DFT results

With PET-OMAD-S (machine-learned potential), we obtain for Ca3La (space group Pm-3m, no. 221) a mixing energy relative to Ca and La in the Fm-3m structure of 126.1 meV/atom.